Within DFT-PBEsol, BaCaMg4Bi4 intermetallic (Cmmm) is found to have a computed band-gap energy of 0.00 eV.
TiW2S2Se4 (P3m1) was studied in HSE06+D3(BJ), where its computed band-gap energy equals 0.00 eV.
CoNi5Si3 (I-4m2) (on the lattice of CoPt5Si3) was studied in HSE12s, where its computed band-gap energy equals 0.00 eV.
Within PBEsol+SOC, UCoGa5 intermetallic (P4/mmm) (uniaxially strained by +2% along [001]) is found to have a computed band-gap energy of 0.00 eV. When unstrained UCoGa5 (P4/mmm) is measured, the band gap is 0 eV (a metal, no gap).
Ti3In5 intermetallic (Pmmm) was studied in DFT (LDA), where its computed band-gap energy equals 0.00 eV.
Within ωB97X, Zn2P2O7 (zinc pyrophosphate) (P21/c) is found to have a computed band-gap energy of 11.23 eV.
PbGe8C (R3m) was studied in DFT-PBEsol, where its computed band-gap energy equals 0.00 eV.
Mg3Y3PtCu2 intermetallic (P-62m) was studied in DFT-PBEsol, where its computed band-gap energy equals 0.00 eV.
B4P3As (P3m1) (+1.2% shear strain between [11-20] and [1-100]) was studied in GLLB-SC, where its computed band-gap energy equals 1.19 eV.
NbSn3S5Se3 (Cm) (at 1 GPa) was studied in LAK, where its computed band-gap energy equals 0.00 eV.
Within HISS, MnCl2 (manganese(II) chloride) (P21) (keeping the CrCl2 lattice) is found to have a computed band-gap energy of 5.74 eV.
Within DFT-PBEsol, Ag3Mn3VS8 (silver manganese vanadium sulfide) (R-3m) ((0001) in-plane biaxial strain of +0.75%) is found to have a computed band-gap energy of 0.00 eV.
Within SOGGA, LaFeO3 (lanthanum ferrite) (R-3c) (uudd state) is found to have a computed band-gap energy of 0.00 eV.
Within OFR2, InAl3As2P2 (P3m1) (under uniaxial strain of -1.5% in the [11-20] direction, other dimensions fixed) is found to have a computed band-gap energy of 1.53 eV.
Within DFT-PBEsol, Zr2Nb2AlGa (I4mm) is found to have a computed band-gap energy of 0.00 eV.
Within DFT-r2SCAN, HfFe4Al intermetallic (F-43m) (ferromagnetic alignment) is found to have a computed band-gap energy of 0.00 eV.